Crystal & System & Functional & Remark & Mean ICOHP per Br–Al bond, added Br with 1 Al neighbours [eV] & ICOBI_avg (Br–Al) for added Br with 1 Br–Al bonds \\
\hline
initially pristine α-Al2O3(1-102) with HBr adsorbed at 1.6 nm⁻² & in-plane supercell area: 1.22 nm2 & r²SCAN+rVV10 & from a provisional projection & -5.61 & 0.68 \\